Calculated properties

[r²SCAN] cubic Ti7NbN8 [Fm-3m]: ΔEf = -1.84 eV/atom
[r²SCAN] hexagonal LaYAl [P-6m2]: ΔEf = -0.27 eV/atom
[r²SCAN] monoclinic Mg2CuAuSb2 [Pm]: ΔEf = -0.41 eV/atom
[r²SCAN] hexagonal Hf3PtAl3Ge2 [P-62m]: ΔEf = -0.70 eV/atom
[r2SCAN+rVV10] Na3CmCl6 [R3]: ΔEf = -2.31 eV/atom
[r²SCAN] orthorhombic La3Rh [Cmcm]: ΔEf = -0.44 eV/atom
[r²SCAN] trigonal V8Al4CN3 [P-3m1]: ΔEf = -0.82 eV/atom
[r2SCAN+rVV10] orthorhombic selenium (Se) [P212121]: ΔEf = 0.07 eV/atom [lab value: Se (amorphous, vitreous): formation enthalpy = 5 kJ/mol, or 0.0518 eV/atom (298 K)]